In1 La2 Pd2 (space group Cmmm, #65) by r²SCAN → V_zz at the La nucleus -1.10 ×10²¹ V/m², quadrupole asymmetry parameter for lanthanum 0.41, La NQCC (absolute value) 5.47 MHz, highest nuclear quadrupole resonance frequency of lanthanum 1.15 MHz, V_zz at the Pd nucleus -15.6 ×10²¹ V/m², quadrupole asymmetry parameter for palladium 0.93
Au1 O6 Pt2 Zn1 (space group Cmmm, #65) by r²SCAN → reflectance at a wavelength of 450 nm 31 %, reflectance at a wavelength of 550 nm 28 %, reflectance at a wavelength of 633 nm 23 %, reflectance at a wavelength of 650 nm 23 %